a-Al<sub>2</sub>O<sub>3</sub> with a surface OH coverage of 7.2 per nm², full inhibitor layer of (tert-butyl)(dimethylamino)dimethylsilane (bound by SiMe2(tBu)(NMe2) + H* → SiC6H15* + C2H7N), 1.11 nm² cell, 1.8 molecules per nm²
functional: optB88-vdW//r2SCAN+rVV10
remark: r2SCAN+rVV10 missed its lab check on layers' densities and losses; one patch of a glass that a learned potential made; the slab has a lower form; this layer may not form
average energy change of the reaction per molecule: -1.37 eV
ΔE<sub>r</sub> of re-attaching the weakest-held molecule: -1.37 eV

bare Mo(110) surface, full inhibitor layer of pinacolborane (bound by HBpin → BC6H12O2* + ½ H2), 1.54 nm² cell, 2.6 molecules per nm²
functional: RPBE//r2SCAN+rVV10
remark: r2SCAN+rVV10 missed its lab check on layers' densities and losses; this form may be reached only by further steps
average energy change of the reaction per molecule: 0.21 eV
ΔE<sub>r</sub> of re-attaching the weakest-held molecule: 0.54 eV